Crystal	Space group	Case	Method	Relative energy vs. the Cm ordering with 14% heteroatomic pairs [meV atom⁻¹]
Pb2Sn2HgS5	Cm, No. 8	Cm order with 38% unlike pairs	PBEsol	0.448